Within GGA-PBEsol, monoclinic MgCd2PbSSe3 (#6) is found to have a static dielectric constant of 12.5.

Within r²SCAN, HfV3C4 (Pm-3m) is found to have an E_f of -0.59 eV per atom.